{"compound": "Zr₂In₃", "space_group": "Fdd2, orthorhombic", "method": "DFT-r2SCAN", "per-atom electron population of the occupied Zr(4d) states": 3.1, "EF-referenced center of mass of the occupied Zr 4d partial DOS [eV]": -1.47, "per-atom electron population of the occupied In(5s) states": 1.1, "EF-referenced center of mass of the occupied In 5s partial DOS [eV]": -5.80, "per-atom electron population of the occupied In(5p) states": 2.2, "EF-referenced center of mass of the occupied In 5p partial DOS [eV]": -2.89}
{"compound": "Y₄Zn₅Si₆", "space_group": "Cmc2₁, orthorhombic", "method": "DFT-r2SCAN", "per-atom electron population of the occupied Y(4d) states": 2.3, "EF-referenced center of mass of the occupied Y 4d partial DOS [eV]": -3.04, "per-atom electron population of the occupied Zn(3d) states": 9.9, "EF-referenced center of mass of the occupied Zn 3d partial DOS [eV]": -8.07, "per-atom electron population of the occupied Si(3p) states": 3.5, "EF-referenced center of mass of the occupied Si 3p partial DOS [eV]": -3.07}
{"compound": "Y3Zr3NbN8", "space_group": "R-3m", "method": "DFT-r2SCAN", "per-atom electron population of the occupied Y(4d) states": 1.5, "EF-referenced center of mass of the occupied Y 4d partial DOS [eV]": -3.85, "per-atom electron population of the occupied Zr(4d) states": 2.2, "EF-referenced center of mass of the occupied Zr 4d partial DOS [eV]": -4.21, "per-atom electron population of the occupied Nb(4d) states": 2.9, "EF-referenced center of mass of the occupied Nb 4d partial DOS [eV]": -4.91}
{"compound": "Fr₅RbH₆", "space_group": "C2/m, monoclinic", "method": "r2SCAN+rVV10", "per-atom electron population of the occupied Rb(4p) states": 6.0, "occupied Rb 4p band centre relative to the VBM [eV]": -10.93, "per-atom electron population of the occupied H(1s) states": 1.6, "occupied H 1s band centre relative to the VBM [eV]": -0.75}
{"compound": "BaMnFeF7", "space_group": "C2/c", "method": "r2SCAN+U", "per-atom electron population of the occupied Ba(5p) states": 6.0, "occupied Ba 5p band centre relative to the VBM [eV]": -11.23, "per-atom electron population of the occupied Mn(3d) states": 5.1, "occupied Mn 3d band centre relative to the VBM [eV]": -2.06, "per-atom electron population of the occupied Fe(3d) states": 5.5, "occupied Fe 3d band centre relative to the VBM [eV]": -7.09}
{"compound": "Nb₆WMo₅", "space_group": "Immm, orthorhombic", "method": "DFT-r2SCAN", "per-atom electron population of the occupied Nb(4d) states": 4.2, "EF-referenced center of mass of the occupied Nb 4d partial DOS [eV]": -2.11, "per-atom electron population of the occupied W(5d) states": 4.9, "EF-referenced center of mass of the occupied W 5d partial DOS [eV]": -2.04, "per-atom electron population of the occupied Mo(4d) states": 5.2, "EF-referenced center of mass of the occupied Mo 4d partial DOS [eV]": -2.00}
{"compound": "TiAl", "space_group": "Cmcm", "method": "DFT-r2SCAN", "per-atom electron population of the occupied Ti(3d) states": 2.9, "EF-referenced center of mass of the occupied Ti 3d partial DOS [eV]": -1.24, "per-atom electron population of the occupied Al(3p) states": 2.4, "EF-referenced center of mass of the occupied Al 3p partial DOS [eV]": -2.92}
{"compound": "CaYAg₂", "space_group": "P4/mmm, tetragonal", "method": "DFT-r2SCAN", "per-atom electron population of the occupied Y(4d) states": 2.3, "EF-referenced center of mass of the occupied Y 4d partial DOS [eV]": -1.63, "per-atom electron population of the occupied Ag(4d) states": 9.8, "EF-referenced center of mass of the occupied Ag 4d partial DOS [eV]": -5.08}